Calculated properties

r²SCAN-D4//ωB97X-D3(BJ) predicts that dissociative electron capture by gaseous TiOI to give TiI + O⁻ (remark: not checked against measurements) has a thermochemical threshold energy at 0 K of 5.63 eV. r²SCAN + T-matrix and Boltzmann transport predicts that O on N's site in wurtzite AlN [P63mc] (charge +1, no free-carrier scattering, averaged over directions) (remark: this method missed its lab check on dopants that give free carriers; the defect's scattering is probably a little low) has a lattice thermal conductivity at 300 K (1e17 defects/cm³) of 344 W/(m K), a lattice thermal conductivity at 300 K (1e18 defects/cm³) of 344 W/(m K), a lattice thermal conductivity at 300 K (1e19 defects/cm³) of 338 W/(m K), a lattice thermal conductivity at 300 K (1e20 defects/cm³) of 298 W/(m K) and a lattice thermal conductivity at 300 K (1e21 defects/cm³) of 186 W/(m K). r²SCAN predicts that ferroelectric ZrO2 (space group Pca2_1) with lanthanum on 12.5% of the cation sites filling contiguous a-normal cation layers in succession and compensated by vacancies on 3.12% of the oxygen sites (Zr28La4O62 supercell, cell shape and volume relaxed to zero stress) (remark: a more distorted form of the stress-free polar phase is lower) has a mean static permittivity (at fixed strain) of 31.8, a static permittivity along the long axis a (at fixed strain) of 23.9, a static permittivity along b (at fixed strain) of 33.6 and a static permittivity along the polar axis c (at fixed strain) of 37.9. rev-vdW-DF2//r²SCAN+rVV10 predicts that the removal of one surface atom as Al(g) on clean Al(111) surface (cell area 0.83 nm²) (remark: not checked against measurements; an upper bound) has a removal energy (at the easiest site found, with any ligands taken from the surface) of 3.83 eV. ωB97X-D3(BJ) predicts that gaseous Mo(OSi(OSiH3)3)(OH)Cl4 has a dipole moment of 1.28 D. ωB97M-V//ωB97X-D3(BJ) gives the gas-phase dissociation AsMe2Ph⁺ → AsMePh⁺ + CH3 (remark: not checked against measurements) a dissociation energy at 0 K of 2.15 eV. rev-vdW-DF2 gives *SiHBr → *SiBr + *H on t-WSi2(112) (tetragonal phase, Si-terminated) (remark: the barrier may be too low, as DFT didn't follow the whole path) a Si-H distance in the transition state (breaking bond) of 2.00 Å, a magnitude of the transition state's imaginary frequency (rigid slab) of 398 cm-1, a net Bader charge on the adsorbate in the transition state of -0.33 e and a zero-point correction to the forward barrier of -0.06 eV. scalar-relativistic ωB97M-V gives a free pair of neutral iodine and gold atoms (lowest-energy state found, with respect to the isolated atoms) (remark: not checked against measurements) an interaction energy (0.9 Å apart) of 551.5 eV, an interaction energy (1 Å apart) of 349.3 eV, an interaction energy (1.1 Å apart) of 221.6 eV, an interaction energy (1.2 Å apart) of 141.0 eV, an interaction energy (1.3 Å apart) of 89.98 eV and an interaction energy (1.4 Å apart) of 57.39 eV. r²SCAN+rVV10 predicts that a free-standing (010) slab of polar orthorhombic (Pca21) Hf0.5Zr0.5O2 with 8 cation layers (Ps along c, interleaved Hf and Zr atomic layers, double-sided H2O adsorption, 2 per side per 27 Å² cell) (remark: not checked against measurements) has a surface stress along the cell's 5.06 Å edge (positive if tensile) of -0.86 N/m, a surface stress perpendicular to the cell's 5.06 Å edge (positive if tensile) of -1.31 N/m and a magnitude of the shear surface stress along the cell's 5.06 Å edge of 0.19 N/m. r²SCAN ΔSCF on r²SCAN+rVV10 geometries predicts that an O atom (in C8H10O2Ru; bonded to C, and to 2 Mo of the surface) of reacted tricarbonyl(2,3-dimethylbutadiene)ruthenium (split into C8H10O2Ru (on Mo and O) and CO (on Mo)) on Mo(110)-(2×1) with 0.5 ML of O in threefold hollow sites (surface coverage 0.89 nm⁻²) (remark: not checked against measurements; other products may be lower) has a core-level O 1s binding-energy shift (relative to O bonded to C in gaseous Ru(dmbd)(CO)3, after adding the adsorbate-free surface's work function) of -2.41 eV, an initial-state part of the O 1s shift (relative to O bonded to C in gaseous Ru(dmbd)(CO)3, after adding the adsorbate-free surface's work function) of 0.63 eV and a final-state (screening) part of the O 1s shift (relative to O bonded to C in gaseous Ru(dmbd)(CO)3, after adding the adsorbate-free surface's work function) of -3.04 eV. ωB97X-D3(BJ) predicts that gaseous SnMe4 (name: tetramethyltin) has a Hirshfeld charge on the Sn atom of 0.52 e and a Hirshfeld charge on each methyl ligand of -0.13 e. ωB97M-V//ωB97X-D3(BJ) predicts that dissociative electron capture by gaseous CrF4 to give CrF3 + F⁻ (remark: not checked against measurements) has a thermochemical threshold energy at 0 K of 0.37 eV. rev-vdW-DF2 predicts that the Ti(NH2)F2*-to-Ti(HF)(NH)F* step over the N/Ti-terminated TiN(100) facet (remark: this method missed its lab check; only an estimate, as no saddle converged) has an activation barrier from the adsorbed reactant of 2.29 eV. ωB97M(2) with measured sublimation enthalpies predicts that the thermal decomposition of gaseous Ru(CO)4 to solid ruthenium and 4 CO(g) (remark: the same calculation in ωB97M-V missed its lab check) has a reaction enthalpy at 298 K of 0.87 eV. r²SCAN+rVV10 predicts that 1T-TiS2 monolayer, free-standing, with adjacent upper-face and lower-face S vacancies at minimum separation and one Sn atom (remark: not checked against measurements; the empty opening is metastable) has a barrier to pass through the sheet from where it lands of 1.59 eV and a barrier to pass through the sheet from its deepest site of 1.73 eV. rev-vdW-DF2 predicts that the reaction cyclo[CH2CH2CHCHCH]* → CpH* + H* on Ni/Si-terminated NiSi(010) (axes b < a < c) (remark: not checked against measurements) has a reaction energy (each species adsorbed separately) of -0.38 eV. GGA-PBEsol predicts that perovskite SrTiO3 ((111) film clamped to the lattice of BaSnO3, space group Cc) (remark: not checked against measurements) has a strain energy relative to the stress-free cell of 337.5 meV per formula unit, a mean in-plane stress (positive if tensile) of 13.2 GPa and an imposed biaxial strain (positive if tensile) of 5.89 %. r²SCAN+rVV10 predicts that HfO2:Mg (Pca2₁, 6.25% cation-site substitution, 3.12% of O sites vacant for charge balance) ((111) film, 0% biaxial strain, one Hf30Mg2O62 SQS) has a volume per cation site of 33.08 Å³, a mean polar displacement of the anions from their fluorite sites of 0.250 Å and a mean in-plane stress (positive if tensile) of 0.1 GPa. HSE gives B4-type AlN with 41.7% of its cation sites occupied by Sc, columnar dopant ordering along the c axis (Al28Sc20N48 supercell, cell shape and volume relaxed to zero stress) a lattice constant a of 3.309 Å and a lattice constant c of 4.963 Å. rev-vdW-DF2//r²SCAN+rVV10 gives the reaction Hf* + 4 Cl* + pyridine(g) → Hf vacancy + HfCl4(py)(g) (py = pyridine) at a top Hf atom (originally bonded to 4 O and 3 Cl) on m-HfO2(-111) chlorinated to 9.2 Cl per nm² (cell area 1.31 nm²) (remark: not checked against measurements; includes the strain of a crowded layer; may include a rearrangement of the surface) an overall reaction energy per atom removed of -0.14 eV. optB88-vdW//rev-vdW-DF2 gives RhCl(PF3)2(ads) → Rh(PF3)2(ads) + Cl(ads) on the Rh(111) surface (remark: this method puts whole depositions too far uphill) a reaction energy (each species adsorbed separately) of -0.04 eV. r²SCAN+rVV10 predicts that polar orthorhombic (Pca21) HfO2 with Ce on 9.38% of the cation sites (stress-free, Hf29Ce3O64 SQS supercell, one configuration) has a volume per cation site of 33.87 Å³ and a mean polar displacement of the anions from their fluorite sites of 0.273 Å. r²SCAN predicts that an O atom (bonded to 1 In and 2 Ga at 1.84 to 2.24 Å) in InGaZnO4 (amorphous) (melt-quench model no. 3, without defects) (remark: such values missed their lab check; a learned potential made the glass) has a quadrupole coupling C_Q of ¹⁷O of 4.11 MHz and a field-gradient asymmetry η of 0.44. RPBE//rev-vdW-DF2 predicts that the reaction HF* → F* + H* on Si-terminated tetragonal MoSi2(112) precovered with 14.5 F per nm² (A = 1.24 nm²) (remark: the surface itself rearranges; the layer has a lower arrangement that the search missed; the layer rearranges into a higher form than its reference, and a lower one may exist; may include a further rebuilding of the surface) has a reverse activation barrier from the separately adsorbed products of 1.83 eV.